We ran HSE06 on a nanosheet of ordered Sn₀.₅Ge₀.₅S (remark: doubtful: it includes the strain energy of another functional's geometry) and found that its ΔE_mix vs. isostructural 2D GeS and 2D SnS is 3.115 meV/atom.